First-principles data

Formula; Space group; Functional; Bulk modulus [GPa]
Mo2Si3C5; Imm2; MACE-MPA-0 (machine-learned potential); 160